According to GFN1-xTB (tight binding), ordered AgBr$_{0.5}$Cl$_{0.5}$ in Cmmm (remark: doubtful: it relaxed to a cell whose proportions differ from the given one's by over 8%) has a formation energy referenced to the P42/mnm phases of AgCl and AgBr of -10.55 meV per atom.
At the MACE-MPA-0 (machine-learned potential) level, WSi$_{2}$C$_{3}$ in P6$_{3}$mc shows a volume of 11.2 Å³ per atom.
According to PET-MAD-S 1.6 (machine-learned potential), LaPbSbO$_{6}$ in P312 (+2% biaxial strain in the (11-20) plane, other dimensions held) has an E$_{strain}$ of 9.660 meV per atom and a mean in-plane stress σ$_{∥}$ (positive = tensile) of 4.951 GPa.
According to r²SCAN, Ca2Pd3Al in R-3m has an average DOS within approximately ±0.2 eV of the Fermi level of 0.396 states/eV per atom.
According to PBEsol, TiAuB in Cmcm has a volume of 12.3 Å³ per atom.
According to PET-OMAD-S+D3(BJ) (machine-learned potential), ordered Hg$_{0.5}$Mg$_{0.5}$Se in Pmc2$_{1}$ (+3.6% biaxial strain in the (001) plane, other dimensions held) has an E$_{strain}$ of 22.82 meV per atom and a mean in-plane stress σ$_{∥}$ (positive = tensile) of 3.566 GPa.
According to HSE06, ordered Ba$_{0.5}$Sr$_{0.5}$CuSb in Imm2 has a formation energy referenced to the P63/mmc phases of BaCuSb and SrCuSb of 8.519 meV per atom.
At the TM level, ScGa2AlN4 in P2/m (on the lattice of ScIn2AlN4) shows a calculated direct gap E$_{g}$,dir of 0.996 eV.
At the PBEsol level, V$_{2}$NiCu in P4/mmm shows a bulk resistivity at room temperature of 17.9 μΩ-cm.
According to RPA@r²SCAN, PdAlO$_{2}$ in R$\bar{3}$m has an E$_{form}$ of -2.25 eV atom⁻¹.
According to OFR2, MnGaGe in Fmmm has an average DOS within approximately ±0.4 eV of the Fermi level of 0.491 states/eV per atom and a spin polarization around the Fermi energy of 19.83 %.
At the mBEEF level, LiPd2Cu9 in P-3m1 shows a volume of 12.1 Å³ per atom.